DFT results

Crystal; Symmetry; Case; Functional; Result
In3CuSr; I4mm; -; PBEsol; "ρλ figure of merit for basal-plane transport 12.62 10⁻¹⁶ Ω m²; (ρλ)_c 14.54 10⁻¹⁶ Ω m²; Poisson's ratio (Hill) 0.291; longitudinal sound velocity vl (polycrystalline) 3.622 km s⁻¹; polycrystalline shear wave velocity 1.966 km s⁻¹; elastic Debye temperature θD 225.8 K"
AlAgSc; P-6m2; -; r2SCAN; "ρλ figure of merit for basal-plane transport 14.93 10⁻¹⁶ Ω m²; (ρλ)_c 6.866 10⁻¹⁶ Ω m²"
Ru2HfZr; P4/mmm; constrained to the ZrTaRu2 lattice; r2SCAN; "ρλ figure of merit for basal-plane transport 17.50 10⁻¹⁶ Ω m²; (ρλ)_c 21.10 10⁻¹⁶ Ω m²"
TiN; P63/mmc; started as NiAs type; PBEsol; "ρλ figure of merit for basal-plane transport 14.79 10⁻¹⁶ Ω m²; (ρλ)_c 6.377 10⁻¹⁶ Ω m²; E − E_rocksalt 251.4 meV/atom"